Calculated properties

When a neutral Nb-on-Rh antisite (site 1 of 4) in Nb3Rh7 (P-1) (30-atom cell) is calculated with PBEsol, the electronic density of states near the Fermi level (within about 0.4 eV) is 0.724 states/eV per atom. When Mn3WFe2B4 (Amm2) is calculated with PBEsol+SOC, the net spin moment is 0.82 μB per atom. When LiFePb2O6 (R3) is calculated with r2SCAN (remark: doubtful: the run may have ended in a false, metastable or unconverged electronic or spin state), the electronic density of states near the Fermi level (within about 0.4 eV) is 0.228 states/eV per atom, the spin polarization around the Fermi energy is -68.12 % and the maximum local spin moment is 1.357 μ_B. We ran HSE06 on VCrCl4I2 (C2/m) (remark: not the ground state) and found that its net spin moment is 0.62 μB per atom. When an Al dopant on a Ni site (Al_Ni) in NiSi2 (I4/mmm) (under -0.75% of biaxial strain in the (001) plane, 1 in 8) is calculated with WC (remark: doubtful: it includes the strain energy of another functional's geometry), the substitutional energy is 3.05 eV. When Mo substituting for Ta in Hf2Ta2CN3 (P-3m1) (1 in 8) is calculated with LDA (remark: doubtful: it includes the strain energy of another functional's geometry), the substitutional energy is 1.37 eV. When HfZr5Al6 (Imm2) (close pair) is calculated with BEEF-vdW (remark: doubtful: it includes the strain energy of another functional's geometry), the pair binding energy (negative = bound) is 0.003 eV. We ran HSE06 on a neutral O interstitial defect (O_i) in Sr2HfTe4 (Pbam) (28-atom cell) and found that its calculated largest spacing between adjacent energy levels near the Fermi level is 1.263 eV and its calculated HOMO-LUMO gap is 1.263 eV. We ran r²SCAN+rVV10 on ScGaN2 (C2/m) and found that its volume is 10.4 A^3/atom. When the SrAuZn2Sn (100) surface (I4mm) (6.7 Å film) is calculated with PBEsol, the electronic density of states near the Fermi level (within about 0.2 eV) is 0.559 states/eV per atom. We ran r2SCAN on NbGa (I41/amd) and found that its volume is 16.5 A^3/atom. We ran PBEsol on a neutral Mo-on-W antisite (Mo_W) (next to 12 Co, 1 Mo and 3 W) in NbW2MoCo8 (P3m1) (36-atom cell) and found that its electronic density of states near the Fermi level (within about 0.4 eV) is 1.496 states/eV per atom. We ran LDA on a Sb dopant on a S site (Sb_S) (site 1 of 4) in SnMoS2Se2 (P1) (1 in 12) (remark: doubtful: it includes the strain energy of another functional's geometry) and found that its substitutional energy is 0.21 eV. We ran HSE06 on the SrZn2InGa (010) surface (Imm2) (8.7 Å film) and found that its calculated Eg is 0.00 eV. We ran PBEsol on Y substituting for La in RbK2LaBr6 (R3) (1 in 4) and found that its substitutional energy is 0.24 eV. When a sheet of Mg2SeI2 (P-3m1) (3 layers) is calculated with rVV10, the IP is 6.23 eV. When a B dopant on a C site (B_C) in Ti4NbC4 (I4/m) (1 in 16) is calculated with HISS, the electronic density of states near the Fermi level (within about 0.4 eV) is 0.279 states/eV per atom. When the Ta5Rh4Pd (101) surface (P4/mmm) (11.2 Å film) is calculated with vdW-DF-C09, the work function is 3.98 eV. When the PdNi2Al3 (101) surface (P4/mmm) (8.3 Å film) is calculated with PBEsol, the electronic density of states near the Fermi level (within about 0.2 eV) is 0.536 states/eV per atom. When a (110) film of In2PSb (about 9 Å thick, with N for the outermost P) is calculated with PBEsol+D3, the calculated lowest direct bandgap is 0.668 eV. When Ga3AlN3As (Cm) is calculated with optB88-vdW, the electronic density of states near the Fermi level (within about 0.4 eV) is 0.063 states/eV per atom. When Y4IrIn (F-43m) is calculated with MS-B86bl (remark: doubtful: it includes the strain energy of another functional's geometry), the formation energy per atom is -0.60 eV atom⁻¹. When TiTaO4 (P21/c) is calculated with PBEsol, the formation energy per atom is -2.93 eV atom⁻¹. When a Br dopant on a Se site (Br_Se) (3-fold site) in Sb3Se4 (R-3m) (1 in 16) is calculated with rVV10, the substitutional energy is -0.21 eV. When an I dopant on a Te site (I_Te) in Zn3S2Te (P3m1) (1 in 4) is calculated with MS-B86bl, the calculated largest spacing between adjacent energy levels near the Fermi level is 0.886 eV and the calculated HOMO-LUMO gap is 0.000 eV. When Ba3SrNi2O8 (Amm2) is calculated with r2SCAN (remark: doubtful: it includes the strain energy of another functional's geometry), the formation energy per atom is -2.13 eV atom⁻¹. When the (110) surface of Co2CuAl3 (P4/mmm) (6.0 Å film) is calculated with SOGGA (remark: doubtful), the maximum local spin moment is 0.652 μ_B. We ran HSE12s on the Zr2WVC4 (11-20) surface (R3m) (7.9 Å film) and found that its electronic density of states near the Fermi level (within about 0.2 eV) is 0.283 states/eV per atom. We ran PBEsol on K2NaH3Cl6 (C2/m) and found that its formation energy per atom is -1.27 eV atom⁻¹. When a neutral Ru-on-Pt antisite (Ru_Pt) in RuPt (P4/nmm) (36-atom cell, Ru-rich) is calculated with PET-OMAD-S (machine-learned potential), the formation energy is 0.35 eV. When Ba2CuO3 (Immm) is calculated with PBEsol, the formation energy per atom is -2.05 eV atom⁻¹. We ran HSE06 on the In8Sn3 (110) surface (C2/m) (8.7 Å film) and found that its electronic density of states near the Fermi level (within about 0.2 eV) is 0.304 states/eV per atom.